First-principles data

Calculations on amorphous LaAlO₃ with r²SCAN+rVV10 (remark: a learned potential made the glass) yield a ρ of 4.99 g/cm³.
With HSE06, we obtain for an interstitial zirconium atom in diamond cubic Si in Fd3̄m (charge +2, spin 1, about C3v symmetry, nucleus: Zr with 10 Si at 2.52 to 2.85 Å, part of the defect and with the most spin) (remark: hardly checked against measurements for such a metal; the orbital term is left out, and may be large; the isotropic part lacks core polarization) an axial hyperfine parameter b of ⁹¹Zr (defined by A∥ = a + 2b) of 3.10 MHz.
Calculations on decomposition of adsorbed Ti(NH₃)Cl to adsorbed TiCl and adsorbed NH₃ on N/Ti-terminated TiN(100) with RPBE//rev-vdW-DF2 (remark: this method puts whole depositions too far uphill) yield a ΔE_rxn (species adsorbed separately) of 0.43 eV.
Calculations on an H atom (neighbours In at 1.79 Å (which has 5 O); nearest O at 2.74 and 2.76 Å) at an O vacancy holding two H (charge 0; as two H on metals; the missing O was bonded to 2 In, 1 Ga and 1 Zn; nearest metals Ga at 1.8 Å, In at 2.2 Å, In at 2.3 Å, Zn at 2.3 Å and In at 3.6 Å) in amorphous InGaZnO4 (cooled at 270 K/ps) with LAK on r²SCAN geometries (remark: such values missed their lab check, which had only other elements; a learned potential made the glass) yield a ²H quadrupole coupling C_Q (eQV_zz/h) of 0.055 MHz and an EFG tensor asymmetry of 0.10.